Q: What does r²SCAN with semicore states give for an O atom (bonded to 3 In and 1 Zn at 1.95 to 2.21 Å) in a-InGaZnO4 (cooling rate 3 K/ps) (pristine structure from quench run 5) (remark: such values missed their lab check; a learned potential made the glass)?
A: The ¹⁷O QCC (C_Q) is -1.84 MHz.

Task: estimate the r²SCAN+rVV10 result for a shorted FeCAP made of (001)-oriented Pca21 Hf0.5Zr0.5O2 and W(110) electrodes (6 cation planes thick, ordered alloy, bcc W strained to fit the film, abrupt single-domain model, polarization counted from cubic fluorite, at the interface that the polarization points away from) (remark: not checked against measurements).
Answer: surface density of contacts between the film's O and the electrode's W 18.9 per nm², d_min(O_film–W_electrode) 2.06 Å, average O–W contact length (O in the film, W in the electrode) 2.17 Å, surface density of contacts between the film's Zr and the electrode's W 13.9 per nm², d_min(Zr_film–W_electrode) 2.95 Å and average Zr–W contact length (Zr in the film, W in the electrode) 3.42 Å

Task: estimate the DFT-PBEsol result for wurtzite AlN with C on 4.17% of the anion sites and O on 4.17% of the anion sites (stress-free, Al48C2N44O2 cell) (remark: the same calculation in r2SCAN+rVV10 missed its lab check).
Answer: high-frequency relative permittivity ε∞ perpendicular to c 4.61 and high-frequency relative permittivity ε∞ along c 4.85

Q: What does rev-vdW-DF2//r²SCAN+rVV10 give for SiH4/fluorinated m-ZrO2(-111) (18.0 F nm⁻²) (intact molecule, surface coverage 0.75 nm^-2) (remark: not checked against measurements; the surface is metastable, as it has a lower form)?
A: The adsorption energy, defined as E(adsorbate/surface) − E(surface) − E(free adsorbate) is -0.23 eV.

Q: What does DFT-r2SCAN give for substitutional Si on the Ga site next to an interstitial H atom in CuAu-I ordered GaInAs2 (In and Ga in alternate (001) planes (the real alloy is mostly random), charge 0, Cs symmetry, local vibrational mode: the 3rd highest of 5, a bend or wag of H across its bond to Si)?
A: The mode kinetic energy fraction on the defect H is 0.98 and the angle between the c axis and the displacement of the defect H atom is 38 °.

Task: estimate the DFT-r2SCAN result for interstitial Cl in amorphous In-Ga-Zn oxide (In:Ga:Zn = 1:4:1) (charge -1, as a chloride ion, with Cl bonded to Ga at 2.32 Å, In at 2.61 Å) (remark: a learned potential made the glass).
Answer: highest harmonic LVM wavenumber of the defect in a rigid host 273 cm-1 and net charge on that Cl (Bader partitioning) -0.66 e

Q: What does B2GP-PLYP-D3(BJ)//ωB97X-D3(BJ) give for gaseous WCl3 (name: tungsten trichloride) (remark: the doublet is spin-contaminated, so the true gap may differ much)?
A: The ΔE_elec (doublet − quartet) is 0.52 eV.

Q: What does r²SCAN+rVV10//rev-vdW-DF2 give for the reaction Nb(CH3)3Cl2* + SiH3* → Nb(CH3)3Cl* + SiH3Cl* on the Si-terminated NbSi2(10-12) surface (remark: the same calculation in rev-vdW-DF2 missed its lab check; the barrier may be too low, as DFT didn't follow the whole path)?
A: The activation energy relative to the separately adsorbed reactants is 1.09 eV.

Task: estimate the optB88-vdW//rev-vdW-DF2 result for the reaction NiCl* → Ni* + Cl* on Ni-terminated δ-Ni2Si(100) (axes b < a < c) (remark: this method puts whole depositions too far uphill).
Answer: reaction energy at infinite separation of the adsorbed species 0.05 eV

Task: estimate the PBE0-D3(BJ)//ωB97X-D3(BJ) result for the gas-phase DEA pathway of InCl3(PH3) with InCl3⁻ as the ionic fragment and PH3 as the neutral fragment (remark: not checked against measurements).
Answer: 0 K thermochemical threshold energy -1.71 eV

Task: estimate the r²SCAN ΔSCF on r²SCAN+rVV10 geometries result for an O atom (in O2Ru; bonded to Ru) of reacted RuO4 (split into O2Ru (on Ru) and 2 × O (on Ru)) on (0001) face of ruthenium with 25% of its hcp hollows filled by oxygen in a 2×2 superstructure (areal coverage of 0.99 per square nanometer) (remark: not checked against measurements; other products may be lower).
Answer: BE(O 1s) + Φ(adsorbate-free surface) − BE(O 1s, O bonded to Ru in RuO4 gas) -4.63 eV, initial-state contribution to the O 1s core-level shift relative to O bonded to Ru in gas-phase RuO4, with the work function of the adsorbate-free surface added -1.10 eV and final-state contribution to the O 1s core-level shift relative to O bonded to Ru in gas-phase RuO4, with the work function of the adsorbate-free surface added -3.53 eV

Task: estimate the r²SCAN ΔSCF on r²SCAN+rVV10 geometries result for a surface Hf atom (bonded to 6 O, and to S of the adsorbate; 3.3 Å below the adsorbate-free surface's top heavy atom) beside intact adsorbed HexSH on a-HfO2 (6.7 OH/nm²) (areal coverage of 0.84 per square nanometer) (remark: its lab check passed, but had no case like this; one small patch, and a learned potential made the glass; its calibration, in a metal, may not carry over; less sure for a transition metal in a compound).
Answer: BE(Hf 4f7/2) relative to E_vac of the surface prior to adsorption (single-line experimental calibration) 20.71 eV

Q: What does r²SCAN ΔSCF on r²SCAN+rVV10 geometries give for a Si atom (in C2H6ClSi; bonded to 2 C and Cl, and to 3 Cu of the surface) of reacted SiMe2Cl2 (split into C2H6ClSi (on Cu) and Cl (on Cu)) on clean Cu(111) (areal coverage of 1.14 per square nanometer) (remark: its lab check passed, but had no case like this; other products may be lower)?
A: The Fermi-referenced Si 2p3/2 XPS binding energy calibrated to a single measured peak is 100.34 eV.

Task: estimate the r²SCAN-D4//ωB97X-D3(BJ) result for dissociative electron attachment to gas-phase SnClI yielding Cl⁻ and SnI (remark: not checked against measurements).
Answer: 0 K thermochemical threshold energy 0.29 eV

Task: estimate the rev-vdW-DF2 result for the (20-21) face of Pd2Si [P-62m] (outer planes as cut: Pd/Pd2Si/Si/Pd at depths of 0.0/0.1/0.4/0.5 Å) (remark: not checked against measurements).
Answer: electron work function 4.9 eV
Experimentally, Pd2Si (P-62m) has a work function of 5.1 eV.

Task: estimate the CCSD(T)//ωB97X-D3(BJ) result for dissociative ionization of gaseous Se(NH2)2 by electron impact to give Se(NH2) + NH2⁺ + 2 e⁻ (remark: not checked against measurements).
Answer: 0 K thermochemical threshold energy 13.45 eV